Computed values

formula; symmetry; theory; splitting of the top two valence bands [eV]
half-Heusler TbPdBi; -; r2SCAN+rVV10; 0.00
trigonal BaZrNb2O8; #164; r²SCAN; 0.03
tetragonal Sr8AgBi5; #82; r2SCAN+rVV10; 0.00
monoclinic Rb4CuAuAs2; #12; r2SCAN+rVV10; 0.43